Relaxed structures from a DFT study of atomic O adsorbed on Ru/Si-terminated CsCl-type RuSi(110) precovered with 12.3 Si per nm²

They can include metastable forms and reference structures, such as a clean host or a free molecule. Learned potentials proposed many of the starting structures, and made any amorphous part.

A slab (ORu32Si44), relaxed in rev-vdW-DF2 with the first 32 atoms held:
77
Lattice="10.1525 0 0 -3.3842 9.5719 0 0 0 22.5" pbc="T T F"
Ru 0.846 1.196 6
Si 3.384 1.196 6
Ru 5.922 1.196 6
Si 8.46 1.196 6
Si 0 3.59 6
Ru 2.538 3.59 6
Si 5.076 3.59 6
Ru 7.614 3.59 6
Ru -0.846 5.982 6
Si 1.692 5.982 6
Ru 4.23 5.982 6
Si 6.768 5.982 6
Si -1.692 8.375 6
Ru 0.846 8.375 6
Si 3.384 8.375 6
Ru 5.922 8.375 6
Si 0 0 8.072
Ru 2.538 0 8.072
Si 5.076 0 8.072
Ru 7.614 0 8.072
Ru -0.846 2.393 8.072
Si 1.692 2.393 8.072
Ru 4.23 2.393 8.072
Si 6.768 2.393 8.072
Si -1.692 4.786 8.072
Ru 0.846 4.786 8.072
Si 3.384 4.786 8.072
Ru 5.922 4.786 8.072
Ru -2.538 7.179 8.072
Si 0 7.179 8.072
Ru 2.538 7.179 8.072
Si 5.076 7.179 8.072
Ru 7.634 3.57 10.118
Ru -0.833 5.976 10.131
Ru 4.211 5.975 10.113
Si 6.81 6.013 10.136
Ru 0.845 8.393 10.136
Ru 5.915 8.381 10.115
Ru 0.842 1.193 10.165
Si 3.41 1.233 10.186
Ru 5.938 1.192 10.174
Si 8.44 1.168 10.159
Si -0.034 3.563 10.195
Ru 2.506 3.583 10.163
Si 5.091 3.618 10.159
Si 1.671 5.945 10.153
Si 3.361 8.347 10.15
Si -1.656 8.425 10.158
Ru 6.006 4.905 12.123
Si 5.116 7.145 12.14
Si 5.091 0.003 12.229
Si 1.68 2.393 12.221
Ru 4.318 2.534 12.228
Si 6.754 2.546 12.237
Si 3.351 4.807 12.196
Si 8.424 4.777 12.24
Ru 2.468 7.092 12.181
Si 0.006 7.161 12.162
Ru -2.473 7.266 12.166
Si 6.754 9.542 12.208
Ru 2.619 0.09 12.264
Ru 9.18 2.216 12.253
Ru 0.714 4.701 12.275
Ru 4.194 9.38 12.276
Si 7.67 1.248 14.249
Si 5.344 5.786 14.345
Si 3.923 7.802 14.251
Si -1.954 9.174 14.423
Si 3.808 0.023 14.537
Si -0.097 1.581 14.513
Si 5.256 1.919 14.487
Si 1.331 3.606 14.536
Si 3.867 3.829 14.5
Si -2.107 6.761 14.505
Si 1.587 7.52 14.475
Si 0.1 5.651 14.574
O 6.712 6.104 15.292

A slab (ORu32Si44), relaxed in rev-vdW-DF2 with the first 32 atoms held:
77
Lattice="10.1525 0 0 -3.3842 9.5719 0 0 0 22.5" pbc="T T F"
Ru 0.846 1.196 6
Si 3.384 1.196 6
Ru 5.922 1.196 6
Si 8.46 1.196 6
Si 0 3.59 6
Ru 2.538 3.59 6
Si 5.076 3.59 6
Ru 7.614 3.59 6
Ru -0.846 5.982 6
Si 1.692 5.982 6
Ru 4.23 5.982 6
Si 6.768 5.982 6
Si -1.692 8.375 6
Ru 0.846 8.375 6
Si 3.384 8.375 6
Ru 5.922 8.375 6
Si 0 0 8.072
Ru 2.538 0 8.072
Si 5.076 0 8.072
Ru 7.614 0 8.072
Ru -0.846 2.393 8.072
Si 1.692 2.393 8.072
Ru 4.23 2.393 8.072
Si 6.768 2.393 8.072
Si -1.692 4.786 8.072
Ru 0.846 4.786 8.072
Si 3.384 4.786 8.072
Ru 5.922 4.786 8.072
Ru -2.538 7.179 8.072
Si 0 7.179 8.072
Ru 2.538 7.179 8.072
Si 5.076 7.179 8.072
Ru 7.634 3.573 10.112
Ru -0.842 5.979 10.141
Ru 4.212 5.975 10.111
Si 6.801 6.009 10.136
Si 3.357 8.35 10.142
Ru 0.838 8.386 10.133
Ru 5.923 8.373 10.121
Ru 0.843 1.194 10.166
Si 3.406 1.232 10.177
Ru 5.94 1.187 10.15
Si 8.443 1.17 10.158
Si -0.028 3.556 10.199
Ru 2.507 3.586 10.168
Si 5.094 3.624 10.156
Si 1.672 5.945 10.163
Si -1.66 8.428 10.165
Ru 6.027 4.9 12.127
Si 5.088 7.135 12.14
Si 5.091 0.015 12.221
Ru 9.178 2.24 12.246
Ru 4.336 2.511 12.196
Si 6.758 2.529 12.223
Si 3.35 4.81 12.212
Si 8.441 4.775 12.214
Ru 2.475 7.107 12.178
Si -0.006 7.167 12.167
Ru -2.475 7.275 12.205
Ru 4.194 9.402 12.242
Si 6.75 9.566 12.201
Ru 2.626 0.103 12.263
Si 1.703 2.405 12.265
Ru 0.724 4.725 12.272
Si 3.981 7.873 14.239
Si 7.636 1.219 14.255
Si 5.485 5.878 14.378
Si -2.028 9.154 14.394
Si -0.137 1.562 14.503
Si 5.226 1.887 14.467
Si 3.95 3.879 14.473
Si 1.657 7.522 14.485
Si 0.383 9.55 14.53
Si 1.437 3.474 14.555
Si 0.335 5.553 14.57
Si 7.706 6.776 14.563
O -1.198 5.85 15.201

A slab (ORu32Si44), relaxed in rev-vdW-DF2 with the first 32 atoms held:
77
Lattice="10.1525 0 0 -3.3842 9.5719 0 0 0 22.5" pbc="T T F"
Ru 0.846 1.196 6
Si 3.384 1.196 6
Ru 5.922 1.196 6
Si 8.46 1.196 6
Si 0 3.59 6
Ru 2.538 3.59 6
Si 5.076 3.59 6
Ru 7.614 3.59 6
Ru -0.846 5.982 6
Si 1.692 5.982 6
Ru 4.23 5.982 6
Si 6.768 5.982 6
Si -1.692 8.375 6
Ru 0.846 8.375 6
Si 3.384 8.375 6
Ru 5.922 8.375 6
Si 0 0 8.072
Ru 2.538 0 8.072
Si 5.076 0 8.072
Ru 7.614 0 8.072
Ru -0.846 2.393 8.072
Si 1.692 2.393 8.072
Ru 4.23 2.393 8.072
Si 6.768 2.393 8.072
Si -1.692 4.786 8.072
Ru 0.846 4.786 8.072
Si 3.384 4.786 8.072
Ru 5.922 4.786 8.072
Ru -2.538 7.179 8.072
Si 0 7.179 8.072
Ru 2.538 7.179 8.072
Si 5.076 7.179 8.072
Ru 7.637 3.566 10.108
Ru -0.827 5.972 10.141
Ru 4.213 5.975 10.117
Si 6.812 6.022 10.126
Si 3.357 8.344 10.145
Ru 0.844 8.387 10.139
Ru 5.911 8.383 10.102
Ru 0.846 1.197 10.167
Si 3.411 1.234 10.189
Ru 5.926 1.198 10.174
Si 8.437 1.17 10.152
Si -0.032 3.566 10.198
Ru 2.515 3.586 10.174
Si 5.098 3.62 10.175
Si 1.675 5.955 10.156
Si -1.654 8.427 10.153
Ru 6.051 4.912 12.109
Si 5.093 0 12.227
Ru 9.17 2.223 12.243
Si 1.701 2.39 12.22
Si 6.752 2.542 12.228
Si 3.351 4.809 12.203
Si 8.444 4.761 12.234
Ru 2.468 7.085 12.2
Si 5.091 7.135 12.153
Si -0.011 7.155 12.186
Ru -2.499 7.301 12.15
Ru 4.193 9.382 12.248
Si 6.746 9.556 12.186
Ru 2.631 0.094 12.268
Ru 4.317 2.557 12.261
Ru 0.733 4.68 12.29
Si 7.69 1.212 14.233
Si 3.953 7.847 14.261
Si 5.524 5.878 14.358
Si -1.976 9.135 14.394
Si 3.802 0.012 14.54
Si -0.105 1.541 14.5
Si 5.329 1.864 14.518
Si 4.132 3.869 14.518
Si -2.316 6.723 14.524
Si 1.573 7.5 14.476
Si 1.106 3.641 14.557
Si -0.041 5.707 14.56
O 2.625 3.731 15.263
